Calculated properties

Compound  Symmetry  System  Method  Result
FeBa₂TeO₆  Fm3̄m  -  DFT-PBEsol  Poisson's ratio (Hill average) 0.279; longitudinal speed of sound in a polycrystal 5.996 km/s; transverse speed of sound in a polycrystal 3.320 km/s; elastic Debye temperature 461.0 K
SnGeBi₄S₈  C2/m  -  DFT (LDA)  energy of formation -0.4 eV/atom
ThSbTe  P4/nmm  +1.5% biaxial strain parallel to (001)  DFT (LDA)  density of states within about 0.2 eV of the Fermi level 0.450 states/eV per atom
ordered Cd₀.₂Zn₀.₈Se  I4̄m2  -3% (100) biaxial strain, out-of-plane dimension fixed  PBE+D3  mean electron mass 0.10 m_e
LiLaAg2  P4/mmm  +1.6% uniaxial strain along [110], other dimensions held  DFT-PBEsol  density of states within about 0.2 eV of the Fermi level 0.643 states/eV per atom; mean Fermi velocity 5.215 10⁵ m/s
HfTaSi2  Cmmm  -  DFT-PBE  volume 17 Å³/atom
Li₂SeO₃  Cc  -  DFT (LDA)  density 3.615 g/cm³; mean distance to the nearest neighbour 1.789 Å; lattice constant a 5.240 Å; lattice constant b 8.943 Å; lattice constant c 5.973 Å; mean distance from the Se site to its 3 nearest neighbours 1.727 Å
TiTa2Co9  P4/mmm  at 5 GPa  LAK  volume 12 Å³/atom